Computed values

r²SCAN+rVV10 shifted to the HSE06 gap run on monoclinic PaHoBa₂Sb₄ in P2/m finished: refractive index at 589 nm for light polarized at 3° to a = 2.79, refractive index along the b axis at 589 nm = 3.39, refractive index n for 589 nm light polarised almost normal to the a–b plane = 3.25
r²SCAN+rVV10 shifted to the HSE06 gap run on rhombohedral magnesium bromide in R-3m finished: ordinary-ray index of refraction at a wavelength of 589 nm = 1.88, n_c(589 nm) = 1.85
r²SCAN+U+rVV10 shifted to the HSE06 gap run on vivianite-type Ni₃(PO₄)₂·8H₂O finished: refractive index at 589 nm for light polarized at 16° to a = 1.63, refractive index along the b axis at 589 nm = 1.64, n(589 nm) at 30° from c = 1.66; vs lab value: refractive index = 1.632 (arupite, at 589 nm, least principal value)
r²SCAN shifted to the HSE06 gap run on orthorhombic ScTlSb₂O₈ in Cmmm finished: refractive index n_a at 589 nm = 2.09, refractive index along the b axis at 589 nm = 2.02, n_c(589 nm) = 2.15